First-principles data

intermetallic PtAl₂ (Fm3̄m), In diffusion via vacancies, substitutional on the Al site, paired with V_Al by r2SCAN meta-GGA => net atomic charge of In from Bader analysis, lowest-energy state 0.61 e, magnetic moment of the indium atom in the minimum-energy configuration 0 Bohr magnetons, relaxation volume in the lowest-energy state 2.6 Å³, shortest In-Pt distance in the lowest-energy state 2.65 Å, shortest In-Al distance in the lowest-energy state 2.98 Å
bare In0.5Ga0.5As(110), surface In atom (bonded to 3 As, and to Cl of the adsorbate; 0.5 Å below the adsorbate-free surface's top heavy atom) beside intact adsorbed HfCl4, coverage 0.69 per nm² by r2SCAN on r2SCAN+rVV10 geometries (remark: the alloy is an ordered stand-in) => ground-state QTAIM charge of In 0.82 e, net Bader charge of the core-ionized indium atom, core-hole charge included 0.92 e